DFT results

1. a-HfO2 slab with 6.7 surface OH per nm², reaction C8H11O2Si* + H2O → C8H12O3Si + H* at a full inhibitor layer of trimethoxy(phenyl)silane (bound by SiPh(OMe)3 + H* → SiC8H11O2* + CH4O; 2.5 per nm²), 1.19 nm² surface unit cell: HSE06-D3(BJ)//r²SCAN+rVV10 (remark: r2SCAN+rVV10 missed its lab check on layers' densities and losses; a higher saddle may lie on the way; one patch of a glass that a learned potential made) ETS − EIS, with the adsorbed state as initial state (IS) 1.53 eV, apparent activation energy relative to the separated reactants 0.91 eV
2. TiN(111), with a full layer of F in the places of the next N, reaction F* + Hf(NMe2)4 → NMe2* + HfF(NMe2)3 (Hf(NMe2)4 = tetrakis(dimethylamido)hafnium), 0.93 nm² cell: rev-vdW-DF2//r²SCAN+rVV10 (remark: r2SCAN+rVV10 missed its lab check on barriers; crowded by its periodic images; the saddle may be that of another motion) ETS − EIS, with the adsorbed state as initial state (IS) 1.77 eV, apparent activation energy relative to the separated reactants 1.21 eV